DFT results

[r2SCAN, for the best-conducting or the mean polarisation] ScZr3S6 (scandium zirconium sulfide) [C2/m] (remark: above a zero of ε1 at 1.86 eV that is too damped to count): energy of the first plasmon for the polarisation of highest conductivity or averaged over polarisations = 19.95 eV
[PBEsol, for the best-conducting or the mean polarisation] BaAgO2 (barium silver oxide) [P4/mmm], wavelength: 633, thickness: 200: energy of the first plasmon for the polarisation of highest conductivity or averaged over polarisations = 2.27 eV, ħω at interband Im ε = 1 (best-conducting or mean polarization) = 0.98 eV
[r2SCAN+rVV10, for the best-conducting or the mean polarisation] CsCl-type LuRh: energy of the first plasmon for the polarisation of highest conductivity or averaged over polarisations = 11.76 eV
[r2SCAN+rVV10, for the best-conducting or the mean polarisation] ThNiSi (thorium nickel silicide) [I41md]: energy of the first plasmon for the polarisation of highest conductivity or averaged over polarisations = 15.18 eV
[r2SCAN+rVV10, for the best-conducting or the mean polarisation] YZrSb (yttrium zirconium antimonide) [I4/mmm]: energy of the first plasmon for the polarisation of highest conductivity or averaged over polarisations = 16.13 eV
[r2SCAN, for the best-conducting or the mean polarisation] Sc2Ni3Si (scandium nickel silicide) [P63/mmc] (remark: above a zero of ε1 at 2.09 eV that is too damped to count): energy of the first plasmon for the polarisation of highest conductivity or averaged over polarisations = 15.83 eV
[r2SCAN, for the best-conducting or the mean polarisation] LiIrGa intermetallic [P63/mmc] (remark: above a zero of ε1 at 3.84 eV that is too damped to count): energy of the first plasmon for the polarisation of highest conductivity or averaged over polarisations = 15.51 eV
[r2SCAN, for the best-conducting or the mean polarisation] ordered Mg0.8Zn0.2PtGe [I-4m2] (remark: above a zero of ε1 at 2.87 eV that is too damped to count): energy of the first plasmon for the polarisation of highest conductivity or averaged over polarisations = 17.16 eV